DFT results

low-density amorphous InGaZnO4 (4.75 g/cm³), O atom (neighbours Ga at 1.86 Å (which has 4 O), Ga at 1.87 Å (3 O), Ga at 1.94 Å (4 O); 3.0 Å from the defect) at an O vacancy holding two H (charge +1; as H2; the missing O was bonded to 1 Ga and 2 Zn; nearest metals Ga at 1.8 Å, Zn at 2.6 Å, Zn at 2.8 Å, In at 3.1 Å and Ga at 3.7 Å) | HSE06 on r²SCAN geometries (remark: a learned potential made the glass; the structure isn't a minimum in HSE06; this form is never the stable one in HSE06) | spin-up minus spin-down s-electron count in the atomic PAW sphere: 0.005 electrons | np↑ − np↓ within the atomic PAW sphere: 0.053 electrons